First-principles data

* an extra Sc atom in hydrogenated amorphous silicon carbide (SiC:H) with 42% H, Fermi level at mid-gap: DD-PBE0 on r2SCAN geometries (remark: not checked against measurements; the glass is a bond-switching model; no lower charge was tried; charge or spin leaves the guest in some cells) equilibrium charge state 0.00 e
* non-crystalline In–Ga–Zn oxide with [In]:[Ga]:[Zn] = 3:1:2, In atom (bonded to 6 O; 3.50 Å from the defect) at interstitial H (charge -1; as a hydroxyl; nearest metals Ga at 2.4 Å, Ga at 2.5 Å, In at 2.6 Å, In at 2.7 Å and Zn at 3.2 Å): HSE06 on r2SCAN geometries (remark: such values missed their lab check, which had only other elements; a learned potential made the glass; it may ionize in a larger cell; metals trap two of the electrons, and in HSE06 such forms are almost never as stable as charge +1) ¹¹⁵In NMR quadrupolar coupling parameter C_Q -302 MHz